ordered Al0.25Ga0.75N(010) surface (Cm, #8), 8.0 Å film by PBE -> E_vac − E_VBM 5.7 eV
ordered Mg0.75Zn0.25O (R-3m, #166), neutral antisite Mg on the Zn sublattice, 32-atom cell, from the pure elements by PBE -> formation energy -2.9 eV
NiRbCl3 (P63/mmc, #194) by PBEsol -> electron effective mass m* 2.72 m0
TaGe2 (P6222, #180) by MACE-MPA-0 (machine-learned potential) -> heat of formation -0.2 eV per atom